Computed values

* rutile SnO2 (space group P42/mnm), Hg on Sn's site, charge 0, spin 1, about D2h symmetry, nucleus: Sn with 6 O at 2.06 to 2.07 Å, 5.73 Å from the atom with the most spin, mean of 8 alike: DFT-HSE06 (remark: the isotropic part lacks core polarization) isotropic ¹¹⁹Sn hyperfine coupling a 6.95 MHz, axial ¹¹⁹Sn hyperfine coupling b (A∥ = a + 2b) -0.18 MHz